Simulation summary

With HSE06 (VASP, on a learned potential's structure, coarse mesh), we obtain for a Σ13 coincidence site lattice boundary on the (320) plane in copper a specific grain-boundary energy of 0.681 J m-2. With DFT-r2SCAN, we obtain for a Σ11(332) GB in molybdenum a specific grain-boundary energy of 1.938 J m-2 and an excess volume Vex of 0.236 Å. With DFT-r2SCAN, we obtain for form II of the (10-14) grain boundary in Ru a specific grain-boundary energy of 1.903 J m-2, an excess volume Vex of 0.279 Å and an area-specific resistance of 0.511 fΩ m².